ZnF2(110) slab, ligand transfer F* + SiHCl(CH3)2 → Cl* + SiHF(CH3)2, which hands Cl to a top Zn atom (originally bonded to 5 F), 1.65 nm² cell by rev-vdW-DF2//r²SCAN+rVV10 (remark: not checked against measurements) → energy of the most strongly bound state found (relative to the separated reactants) -1.58 eV, reaction energy (from the most strongly bound state found to the separated products) 0.95 eV
InF3(01-12) slab, ligand transfer F* + SnCl4 → Cl* + SnFCl3, which hands Cl to a top In atom (originally bonded to 6 F), 1.17 nm² cell by ωB97M-V//r²SCAN+rVV10 (remark: not checked against measurements) → energy of the most strongly bound state found (relative to the separated reactants) -1.67 eV, reaction energy (from the most strongly bound state found to the separated products) 1.69 eV
alpha-AlF3(11-20), ligand transfer F* + AlCl(CH3)2 → Cl* + AlF(CH3)2, which hands Cl to a top Al atom (originally bonded to 5 F), 1.39 nm² cell by RPBE//r²SCAN+rVV10 (remark: not checked against measurements) → energy of the most strongly bound state found (relative to the separated reactants) -0.87 eV, reaction energy (from the most strongly bound state found to the separated products) 1.04 eV
fluorinated wurtzite ZnO(10-10) with 11.9 F/nm², ligand transfer F* + SiHCl3 → Cl* + SiHFCl2, which hands Cl to a top Zn atom (originally bonded to 4 F and 1 O), 1.34 nm² cell by rev-vdW-DF2//r²SCAN+rVV10 (remark: not checked against measurements; the surface is metastable, as it has a lower form) → energy of the most strongly bound state found (relative to the separated reactants) -1.38 eV
fluorinated β-Ga2O3(010), with 11.6 F per nm², ligand transfer F* + TiCl4 → Cl* + TiFCl3, which hands Cl to a top Ga atom (originally bonded to 3 F and 2 O), 1.37 nm² cell by RPBE//r²SCAN+rVV10 (remark: not checked against measurements; the surface is metastable, as it has a lower form) → energy of the most strongly bound state found (relative to the separated reactants) -0.11 eV, reaction energy (from the most strongly bound state found to the separated products) -0.35 eV